Computed values

* Bi2Sb2Te3 (space group R-3m), temperature: 300: r²SCAN S (undoped, 300 K, both scattering models in agreement) 2 μV/K